First-principles data

compound  case  functional  remark  log10 of the equilibrium fractional coverage by the intact molecule at 250 °C, ignoring reactions
bare platinum(111)  tetrakis(dimethylamido)hafnium adsorbed on a full inhibitor layer of acetic acid (bound by AcOH → C2H3O2* + ½ H2; 7.2 per nm²), 1.67 nm² supercell, gas pressure 10 Pa  transition-state theory on r²SCAN+rVV10  not checked against measurements; with estimated vibrations  -10.6